Crystal  Symmetry  Case  Functional  Remark  Result
yttrium rhodium aluminum germanide (YRhAl4Ge2)  R-3m, No. 166  neutral point defect V(Ge), 32-atom supercell, referenced to the pure elements  r²SCAN  -  formation energy E_f 2.35 eV
Al6P5Sb  C2, No. 5  (100)-oriented surface, 17.7 Å thick  HISS  -  IP 6.03 eV
Pd2Te2SeS  P3m1, No. 156  2D sheet, 3-layer  HISS  -  calculated Eg 0.00 eV
intermetallic Ru3NiAl6  Amm2, No. 38  neutral point defect V(Al) (site 2 of 6), supercell size: 30 atoms  WC  doubtful: the average over energy may be far from the value at the Fermi level itself, and can even change the other way  density of electronic states g(E) within roughly 0.4 eV on either side of the Fermi level 0.382 states/eV per atom
Ni2GeO4  Fd-3m  B substituting for Ge, 1 in 4  DSH  -  calculated widest band gap in the vicinity of the Fermi level 3.638 eV; calculated E_LUMO − E_HOMO 0.000 eV; total spin moment per cell 17 Bohr magnetons; maximum local spin moment 1.836 Bohr magnetons
yttrium nickel gold boride (YNi3AuB)  P-31m, No. 162  -  PBEsol+DMFT  -  highest long-lived on-site d-electron moment in the paramagnetic (PM) phase 0.039 Bohr magnetons; highest instantaneous on-site magnetic moment of the d electrons 1.021 Bohr magnetons
Sn5S6Se4  C2/m, No. 12  -  r²SCAN+D3(BJ)  doubtful  harmonic average of the effective mass of holes over crystal directions 0.722 mₑ
intermetallic La2Rh2Zn  C2/c, No. 15  (001)-oriented surface, 3.8 Å thick  GGA-PBEsol  -  density of electronic states g(E) within roughly 0.2 eV on either side of the Fermi level 0.665 states/eV per atom
titanium molybdenum silicide (Ti3MoSi4)  Pmmm, No. 47  neutral point defect V(Mo), 32-atom supercell, referenced to the pure elements  GGA-PBEsol  -  formation energy E_f 1.18 eV
La3IrPd2Sn3  P-62m  (10-10) surface, 19.6 Å film  r²SCAN  -  mean nearest-neighbour distance 2.900 Å; slab thickness between the outermost nuclei 18.34 Å; minimum distance between any two atoms 2.770 Å
Bi5SbS4Te5  Cm  sheet, 1 layer  SG4  -  electron effective mass 0.11 mₑ
intermetallic Nb3WMo2  Cmmm, No. 65  neutral point defect Nb(Mo), supercell size: 24 atoms  HSE12  -  density of electronic states g(E) within roughly 0.4 eV on either side of the Fermi level 0.622 states/eV per atom
strontium orthogermanate  Ama2, No. 40  -  r²SCAN  -  calculated widest band gap in the vicinity of the Fermi level 3.913 eV; calculated E_LUMO − E_HOMO 3.913 eV
intermetallic Li2MgIn  Fm-3m, No. 225  (110)-oriented surface, 7.0 Å thick  rMS-RPBEl  doubtful: it includes the strain energy of another functional's geometry  surface energy σ 0.71 J m-2
In4TeSe2S  -  2D sheet  GAM  doubtful  CBM depth below vacuum 4.21 eV
hafnium cobalt germanide (Hf4Co7Ge6)  Im-3m, No. 229  point defect Sb(Co) (6-fold site), sublattice concentration 1/14  AM05  doubtful: it includes the strain energy of another functional's geometry  substitution energy 5.00 eV
zirconium niobium nitride (ZrNb2N3)  R32, No. 155  neutral point defect Zr(Nb) (site 2 of 2), supercell size: 48 atoms  HSE  -  density of electronic states g(E) within roughly 0.4 eV on either side of the Fermi level 0.263 states/eV per atom
MgLaRhSi2  I-4m2  (100) surface, 4.1 Å film  PET-OMat-S (machine-learned potential)  -  surface energy σ 1.10 J m-2
LaAg2Al2  P4/nmm  -  r²SCAN  -  lattice constant a 4.447 Å; lattice constant c 10.80 Å; mass per unit volume 6.357 g/cc; mean nearest-neighbour distance 2.764 Å; minimum distance between any two atoms 2.577 Å
Ca5Se4Te  I4/m  -  HSE  -  cell volume per atom 27.5 Å^3/atom
Rb2CdNiF6  Fm-3m  -  LMBJ  not the ground state  magnetization M 0.20 μB per atom
intermetallic Hf2TaRu  P4/mmm, No. 123  (110)-oriented surface, 6.8 Å thick  GGA-PBEsol  -  surface energy σ 2.28 J m-2
Rh4NiPdZn6  I4/mmm  -  r²SCAN  -  ΔEf -0.43 eV atom⁻¹
intermetallic Sc3Rh4Ga  R-3m, No. 166  neutral point defect V(Ga), 32-atom supercell, referenced to the pure elements  HSE  doubtful: it includes the strain energy of another functional's geometry  formation energy E_f 3.37 eV
intermetallic Ir3Ni  P4/mmm, No. 123  (110)-oriented surface, 3.8 Å thick  vdW-DF-cx  doubtful: it includes the strain energy of another functional's geometry  surface energy σ 3.59 J m-2
TlSe-type GaInTe2  -  point defect Mn(In), sublattice concentration 1/8  HSE  doubtful: the moment doesn't fit the electron count, so bands are partly filled on this k-mesh  calculated widest band gap in the vicinity of the Fermi level 0.253 eV; calculated E_LUMO − E_HOMO 0.000 eV; total spin moment per cell 5.75 Bohr magnetons; maximum local spin moment 5.223 Bohr magnetons
intermetallic WMoPt4  P4/mmm, No. 123  (110)-oriented surface, 3.9 Å thick  SCAN+rVV10  -  density of electronic states g(E) within roughly 0.2 eV on either side of the Fermi level 1.051 states/eV per atom
intermetallic Y3Cu2Ga9  C2/m, No. 12  point defect Al(Ga) (6-fold site), sublattice concentration 1/18  r²SCAN+D3(BJ)-ATM  doubtful: the cells may differ in a second way, such as a distortion that only some of them made, so their differences needn't come from the stated change  density of electronic states g(E) within roughly 0.4 eV on either side of the Fermi level 0.300 states/eV per atom
intermetallic Co3Pt4Ni2  -  film with its surfaces parallel to the (100) planes, ~8 Å thick, indexed on the ordered crystal's axes, outermost Pt replaced by Al  r²SCAN  -  magnetization M 0.92 μB per atom
Ti6AlSnC2  Fm-3m  -  GGA-PBEsol  -  ΔEf -0.67 eV atom⁻¹
scandium titanium arsenide (Sc4TiAs5)  I4/m, No. 87  neutral point defect V(Sc), 40-atom supercell, referenced to the pure elements  MACE-MPA-0 (machine-learned potential)  -  formation energy E_f 4.01 eV
Cd4Se3S  Amm2, No. 38  -  GGA-PBEsol  -  cell volume per atom 28.8 Å^3/atom